First-principles data

Crystal  Symmetry  Theory  Volume [Å³/atom]
Cd$_2$SnSeS$_3$  P1  HSE06  27
MgHgTeSe  Pm  r2SCAN  31